| Compound | Space group | Functional | Remark | Magnetic moment [μB per atom] |
|---|---|---|---|---|
| TaTi2O6 | P-31m | DFT-PBEsol | - | 0.06 |
| PdFeCu3Ni2 | P1 | DFT-r2SCAN | - | 0.62 |
| 1T-VSe2 | P-3m1 | HSEsol | - | 0.37 |
| quadruple perovskite YMn3Al4O12 | - | DFT (LDA) | not the ground state | 0.60 |